- P vacancy near the Al$_{2}$O$_{3}$/In-terminated InP(001) interface, 1.9 Å into the InP from interface 2, the lower cation-terminated (001) face of InP against Al2O3, at a site bonded to 4 In: TASK (remark: one site in one model; a metastable level in HSE06; the defect moves or rebonds away from this site; includes a wider rearrangement of the stack; the same calculation in HSE06 missed its lab check) (+3/+2) charge transition level above the VBM of InP 1.04 eV, (+2/+1) charge transition level above the VBM of InP 0.67 eV